Simulation summary

[BEEF-vdW] triclinic Pt4SeS5Te2 (#1) (remark: doubtful: it includes the strain energy of another functional's geometry): energy relative to the composition-weighted average of Pt2Se3Te and Pt2S3Te in their Cm forms = 6.656 meV per atom